First-principles data

DFT-PBEsol run on hexagonal AlCuMg2 [No. 194], (0001) facet, 12.6 Å thick finished: surface energy per unit area = 0.85 J/m²
PET-MAD-S 1.6 (machine-learned potential) run on MgLaCuZn [F-43m], (110) surface, 12.2 Å film finished: surface energy per unit area = 0.91 J/m²
DFT-r2SCAN run on monoclinic Bi2KRbO4 [No. 5], (100) facet, 16.3 Å thick finished: surface energy per unit area = 0.46 J/m²
DFT-HSE06 run on orthorhombic Co3Si [No. 63], (010) facet, 7.3 Å thick (remark: doubtful: it includes the strain energy of another functional's geometry) finished: surface energy per unit area = 1.00 J/m²
DFT-PBEsol run on hexagonal SrHOI [No. 186], (11-20) facet, 10.5 Å thick finished: surface energy per unit area = 0.32 J/m²
DFT (LDA) run on rock salt tin monotelluride [No. 225], (11-20) facet, 13.3 Å thick (remark: doubtful: it includes the strain energy of another functional's geometry) finished: surface energy per unit area = 0.41 J/m²
r2SCAN+SOC run on tetragonal Al3ZnBa [No. 119], (100) facet, 13.4 Å thick (remark: doubtful: it includes the strain energy of another functional's geometry) finished: surface energy per unit area = 0.85 J/m²
DFT (LDA) run on tetragonal Zn2Fe [No. 139], (110) facet, 5.5 Å thick (remark: doubtful: it includes the strain energy of another functional's geometry) finished: surface energy per unit area = 2.34 J/m²